DFT results

r2SCAN run on Ti₆Cu₄InPb₅ (Amm2) finished: mean distance from Pb to its 12 nearest neighbours = 3.046 Å